First-principles data

Task: estimate the LAK on r2SCAN geometries result for an In atom (bonded to 6 O; 2.82 Å from the defect) at interstitial H (charge +1; as a hydroxyl; nearest metals Zn at 2.5 Å, Ga at 2.5 Å, In at 2.6 Å, Ga at 2.7 Å and In at 2.8 Å) in amorphous mixed oxide of indium, gallium and zinc in the atomic proportions 2:1:1 (remark: such values missed their lab check, which had only other elements; a learned potential made the glass; the sign means little, as η is near 1).
Answer: ¹¹⁵In C_Q -99 MHz

Q: What does scalar-relativistic r2SCAN give for the He–Cu pair (neutral atoms, isolated) (lowest-energy electronic solution found, head-on encounter, energy as ECM) (remark: not checked against measurements)?
A: The minimum internuclear distance at a collision energy of 1000 eV is 0.223 Å and the minimum internuclear distance at a collision energy of 3000 eV is 0.1239 Å.

Q: What does HSE06 give for Pt on Si's site in beta-Si3N4 (P63/m) (charge -3, spin 1/2, about C1 symmetry, nucleus: N with 3 Si at 1.72 to 1.77 Å, 3.13 Å from the atom with the most spin)?
A: The Np↑ − Np↓ in the atom's PAW sphere is 0.018 electrons.

Q: What does DLPNO-CCSD(T)/CBS//B3LYP-D4 plus ωB97M-V/SMD solvation with no outer waters and a literature proton hydration energy give for the aqueous equilibrium [Ge(C4H4O6)(OH)3(H2O)]⁻ ⇌ [Ge(C4H3O6)(OH)3]²⁻ + H2O + H⁺ (ligand, in any protonation state: L-tartrate) (remark: the same calculation in ωB97M-V/SMD missed its lab check; the method's mean absolute error on like measurements is 4.4 log units)?
A: The dissociation constant (pKa, 25 °C) is 0.2.

Task: estimate the harmonic transition-state theory on optB88-vdW//rev-vdW-DF2 result for Ta(NH)I(ads) → TaI(ads) + NH(ads) on ε-TaN(101̄1) (N termination) (remark: the same calculation in rev-vdW-DF2 missed its lab check on barriers; the saddle has no imaginary mode on a rigid slab).
Answer: log10 of the forward rate constant in s⁻¹ at 200 °C 4.0, log10 of the forward rate constant in s⁻¹ at 300 °C 5.5, log10 of the forward rate constant in s⁻¹ at 400 °C 6.5 and lg(k_rev/s⁻¹) at 300 °C, site-normalised, unit coverages 8.0

Q: What does ωB97X-D3(BJ) give for gaseous BMe3(PH3)⁺ (doublet, cation of: trimethyl(phosphine)boron)?
A: The net atomic charge of boron in the Hirshfeld scheme is 0.11 e, the least positive q_Hirshfeld on one Me ligand is 0.02 e, the most positive Hirshfeld partial charge among the CH3 ligands is 0.28 e, the phosphine ligand charge (Hirshfeld) is 0.57 e, the Hirshfeld spin population on the B atom is 0.16 and the minimum Hirshfeld spin population of an individual coordinated methyl group is 0.07.

Q: What does r2SCAN give for an O atom (bonded to 2 In, 1 Ga and 1 Zn; 3.31 Å from the defect) at an O vacancy holding two H (charge 0; as two H on metals; the missing O was bonded to 1 In, 1 Ga and 1 Zn; nearest metals Ga at 1.8 Å, Zn at 2.2 Å, In at 2.3 Å, Zn at 2.8 Å and Ga at 3.6 Å) in amorphous InGaZnO4 (remark: such values missed their lab check; a learned potential made the glass; includes a lasting rearrangement of the glass)?
A: The ¹⁷O C_Q is 3.24 MHz and the EFG tensor asymmetry is 0.65.

Task: estimate the r2SCAN + Boltzmann transport (3- and 4-phonon and isotope scattering) result for cubic InAs (F4̄3m) (remark: the host's gap nearly or wholly closes in this functional; only informally compared with measurements).
Answer: lattice thermal conductivity (T = 300 K, boundary mean free path Λb = 20 nm) 3.37 W/m-K, lattice thermal conductivity (T = 300 K, boundary mean free path Λb = 100 nm) 7.71 W/m-K and lattice thermal conductivity (T = 300 K, boundary mean free path Λb = 1000 nm) 16.3 W/m-K

Q: What does HSE06 give for O vacancy near the amorphous HfO₂/amorphous In₂O₃ interface (5.4 Å from interface 1 on the amorphous HfO₂ side) (remark: one site in one model; shallow levels aren't counted; a nearby site is lower; a lower state of another sort isn't counted; a lower structure may be missing)?
A: The stable defect charge from VBM to CBM of amorphous In₂O₃ is 2 e.

Q: What does RPBE + defect scattering theory give for Ag on W's site in W (Im-3m) (remark: spin-orbit coupling would change it)?
A: The Δρ0/c in the dilute limit is 8.47 μΩ cm per at.%.

Q: What does rev-vdW-DF2 give for the reaction C6H6* → cyclo[CCHCHCHCHCH]* + H* on Si-terminated tetragonal MoSi2(112)?
A: The carbon-hydrogen distance in the activated complex (bond being broken) is 1.39 Å, the abs(ν_imag) at the TS, rigid slab is 922 cm^-1, the net charge on the adsorbate at the saddle point (Bader partitioning) is -0.52 e and the zero-point energy correction to the forward activation energy is -0.17 eV.

Task: estimate the RPBE on rescaled rev-vdW-DF2 geometries result for the CoSi₂(111) slab with one B atom substituted at the Co site 0.7 Å below its Si-terminated surface (remark: the same calculation in rev-vdW-DF2 missed its lab check on pure metals; the thin clean slab is slightly more stable with its upper planes slid).
Answer: energy to replace one cobalt atom with boron, referred to gaseous BH₃ less 3/2 H₂ and to ferromagnetic solid cobalt 0.54 eV and E_seg (vs. equivalent site 3.8 Å deep, negative when this site is preferred) -0.26 eV

Q: What does RPBE//rev-vdW-DF2 give for CCHCH₂CHCCH₂CH₂CHO(ads) on Ir(111) (remark: the same calculation in rev-vdW-DF2 missed its lab check)?
A: The formation energy referenced to gas-phase CH₄, H₂O and H₂ is 10.07 eV.

Q: What does r2SCAN with HSE06 band edges give for a Si-on-Y substitution in Al₃YN₄ (Cm) (atomically ordered alloy, growth limit most favourable to defect formation, silicon and yttrium chemical potentials of -0.15 and -1.69 eV, respectively, measured from the elements) (remark: the host itself is unstable; the chemical potentials are unsure; not checked against measurements)?
A: The defect formation energy ΔHD,q (q = +1, EF = EV) is -4.93 eV and the formation energy (EF = Eg/2) is -3.08 eV.

Task: estimate the B3LYP-D4/C-PCM result for scission of the Si–N bond in a corner SiF-NH moiety of the Si₄(NH)₆ cage, a molecular model of silicon nitride with H substituents at the remaining corners, by aqueous F⁻ (microsolvated by 3 extra waters, 1 mol/L etchant, associative route) (remark: this method missed its lab check; ωB97M-V's Si-N barriers are far below those from measured etch rates).
Answer: ΔG at 25 °C from the lower to the upper of the two points defining the ωB97M-V barrier 52.5 kJ mol⁻¹

Task: estimate the rev-vdW-DF2 result for atomic Cl adsorbed on Al-terminated Al3Ta(110) (remark: this method missed its lab check on binding energies).
Answer: harmonic ΔG_ads at 200 °C, 10 Pa -2.92 eV, harmonic ΔG_ads at 300 °C, 10 Pa -2.72 eV and harmonic ΔG_ads at 400 °C, 10 Pa -2.52 eV

Task: estimate the B2GP-PLYP-D3(BJ)//ωB97X-D3(BJ) result for gaseous Se(vinyl)Cl (name: chloro(vinyl)selenium) (remark: not checked against measurements).
Answer: vertical ionization energy 8.61 eV, adiabatic ionization energy 8.54 eV, VEA 0.26 eV, adiabatic electron affinity (EA_a) 1.66 eV and VDE (anion) 3.05 eV

Q: What does r2SCAN give for bulk SiGe (F-43m) in which 3.7% of the germanium sites are occupied by aluminum (impurity density 8.7×10²⁰ cm⁻³) (chemically ordered alloy, periodic neutral impurities, r2SCAN lattice of the undoped host, spin-orbit coupling neglected) (remark: not checked against measurements)?
A: The zone-folding-corrected Fermi velocity ratio vF(doped)/vF(undoped band) is 0.98, the unfolded spectral weight at the Fermi level is 92 %, the proportion of the band's wavefunction weight on Al sites at E = EF is 3.4 % and the host band weight on the substitution site before doping (at the Fermi surface) is 2.2 %.

Q: What does ωB97M-V//ωB97X-D3(BJ) give for the gas-phase dissociation Al(SiMe3)Cl⁺ (rearranged) → AlCl + SiMe3⁺ (remark: not checked against measurements; unsure, as CCSD(T) disagrees)?
A: The D(0 K) is 1.36 eV.

Q: What does rev-vdW-DF2 give for SiHCl₂(ads) → SiHCl(ads) + Cl(ads) on the Rh(111) surface (remark: not checked against measurements)?
A: The energy of reaction with all species adsorbed separately is -0.65 eV.

Task: estimate the PBEsol on r2SCAN geometries result for Mo on Ir's site in amorphous Ir45Ta55 (mean over sites) (remark: not checked against measurements; a learned potential made the glass; only 2 sites gave a value; sites were chosen for an easy hop of the host's atom).
Answer: dopant–vacancy pair binding energy, adjacent Ir vacancy, positive if attractive -0.16 eV

Task: estimate the HSE06 result for a Ga-on-Ti substitution in rutile (TiO₂) (charge +1, spin 1, about Cs symmetry, nucleus: O with 3 Ti at 1.93 to 2.00 Å, 2.75 Å from the atom with the most spin, mean of 4 alike).
Answer: isotropic hyperfine interaction with the oxygen-17 nucleus -1.57 MHz, ¹⁷O anisotropic HFCC A_aniso (A∥ = A_iso + 2A_aniso) -1.77 MHz, CQ(¹⁷O) 1.56 MHz, asymmetry parameter of the electric-field-gradient (EFG) tensor 0.80, spin density integrated over the atom's Voronoi cell 0.018 electrons and site-projected net spin of s character (PAW sphere) 0.001 electrons

Task: estimate the PBEsol result for graphitic-like hexagonal AlN (planarity enforced) with all-Sc cation columns along c making up 33.3% of the cation sites (relaxed lattice, Al₃₂Sc₁₆N₄₈ simulation cell) (remark: the same calculation in HSE06 missed its lab check).
Answer: calculated bandgap energy (counting any defect levels) 1.34 eV

Task: estimate the ωB97M-V//ωB97X-D3(BJ) result for the gas-phase dissociative ionization e⁻ + SeOF4 → SeF4⁺ + O + 2 e⁻ (remark: not checked against measurements).
Answer: minimum energy thermochemically required for the reaction at 0 K 14.13 eV